DFT results

formula  space group  system  functional  remark  ΔE_sub [eV]
AlNaSi  P4/nmm  aluminum-site gallium (Ga(Al)), substituted fraction x = 1/8  TPSS  doubtful: it includes the strain energy of another functional's geometry  0.20
ordered MoS₀.₅SeTe₀.₅  P3m1  selenium-site antimony (Sb(Se)) (site 1 of 2), substituted fraction x = 1/8  r2SCAN  doubtful: it includes the strain energy of another functional's geometry  2.05
PtHfS₂Te₂  Pm  sulfur-site selenium (Se(S)) (next to 1 Hf and 2 Pt), substituted fraction x = 1/8  PET-OMat-S (machine-learned potential)  doubtful: it includes the strain energy of another functional's geometry  -0.01
AuMn₃La₂Si₄  C222  manganese-site zinc (Zn(Mn)) (site 3 of 3), substituted fraction x = 1/9  LDA  -  0.03
Li₁₅Si₄  I4̄3d  silicon-site germanium (Ge(Si)), substituted fraction x = 1/8  PBE  doubtful: it includes the strain energy of another functional's geometry  -0.45
ordered AlP₀.₅As₀.₅  R3m  arsenic-site bismuth (Bi(As)), substituted fraction x = 1/13  PBE+D3(BJ)  doubtful: it includes the strain energy of another functional's geometry  1.76
ordered In₀.₂₅Ga₀.₅Al₀.₂₅As  R3m  gallium-site mercury (Hg(Ga)) (site 1 of 4), substituted fraction x = 1/12  PET-OMat-S+D3(BJ) (machine-learned potential)  -  1.27
ordered Mg₀.₅Cd₀.₅S  R3̄m  cadmium-site gallium (Ga(Cd)), substituted fraction x = 1/7  MS2  doubtful: it includes the strain energy of another functional's geometry  0.91
ordered Ge₀.₇₅Si₀.₂₅  P4̄m2  germanium-site gallium (Ga(Ge)) (next to 4 Ge), substituted fraction x = 1/24  PBE  doubtful  0.10
ordered Mg₀.₄Zn₀.₆S  R3m  magnesium-site antimony (Sb(Mg)) (site 2 of 2), substituted fraction x = 1/8  r2SCAN  -  5.28
ordered Mg₀.₆Zn₀.₄O  I4/mmm  magnesium-site cadmium (Cd(Mg)) (site 1 of 2), substituted fraction x = 1/15  LDA  doubtful: it includes the strain energy of another functional's geometry  4.25
CsCl-type AlIr  -  aluminum-site gallium (Ga(Al)), substituted fraction x = 1/16  MACE-MPA-0 (machine-learned potential)  -  1.12